{"formula": "zinc-blende GeSi", "sg": "F-43m", "xc": "PET-MAD, in a cluster expansion on structures that the potential relaxed and DFT didn't", "share of antisites at 1000 K by a learned potential's cluster expansion [%]": 50, "ordering energy by a learned potential's cluster expansion [meV per atom]": -8}
{"formula": "BeSe4Zn3", "sg": "I-42m, #121", "case": "pair: Be Zn", "xc": "PET-MAD, in a cluster expansion on structures that the potential relaxed and DFT didn't", "share of antisites at 1000 K by a learned potential's cluster expansion [%]": 75, "ordering energy by a learned potential's cluster expansion [meV per atom]": 8}
{"formula": "ordered Mg0.5Zn0.5O", "sg": "Pna2_1, #33", "case": "pair: Mg Zn", "xc": "PET-MAD, in a cluster expansion on structures that the potential relaxed and DFT didn't", "share of antisites at 1000 K by a learned potential's cluster expansion [%]": 50, "ordering energy by a learned potential's cluster expansion [meV per atom]": 0.0}